DFT results

At the r2SCAN+rVV10 level, the band of the Si-O stretch of OH bonded to Si (mixed with the bend of OH bonded to Si; motion of the slab's own bonds; 5 modes per cell) at the reacting site before the step O-SiMe3* + HfCl4 → O-HfCl3* + SiMe3Cl (earlier: SiMe3(NMe2) binds at O-H and loses NMe2 as HNMe2) on hydroxylated α-cristobalite SiO2(101) (single silanols, 4.9 OH/nm²) (slab model with a cell area of 1.6 nm²) shows a mean internuclear distance r of the bonds taking part in the stretch of 1.629 Å, a Cartesian interatomic force constant along the bond of 26.4 eV/Å² and a portion of the band attributable to the stated motion of 52 %.